DFT results

- Zr2C [P-3m1], Ti_Zr, x_Ti = 12.5%: HSEsol density of states within about 0.4 eV of the Fermi energy 0.514 states/eV per atom
- In2Al2N3Sb [Pm], Si substituting for N (site 3 of 6), 1 in 12: r2SCAN+D3(BJ) density of states within about 0.4 eV of the Fermi energy 0.116 states/eV per atom
- AgCu7 [Fmmm], Au_Cu (site 2 of 3), sublattice concentration 1/28: vdW-DF2 density of states within about 0.4 eV of the Fermi energy 0.283 states/eV per atom
- Pt6Te7I [R3m], pair in the far arrangement: HISS density of states within about 0.4 eV of the Fermi energy 0.240 states/eV per atom
- Ti2Pt2SSe7 [P3m1], V_Pt^{×} (site 2 of 2), 36-atom host supercell: optB88-vdW (remark: doubtful: the average over energy may be far from the value at the Fermi level itself, and can even change the other way) density of states within about 0.4 eV of the Fermi energy 0.412 states/eV per atom
- K2Sc2Bi2Se [I4/mmm]: r2SCAN density of states within about 0.4 eV of the Fermi energy 0.246 states/eV per atom
- Na6CdGe2 [C2/m], Al_Cd, sublattice concentration 1/4: PBEsol density of states within about 0.4 eV of the Fermi energy 0.230 states/eV per atom
- Ca2Au3InGa4 [P-4m2]: HSE06 density of states within about 0.4 eV of the Fermi energy 0.338 states/eV per atom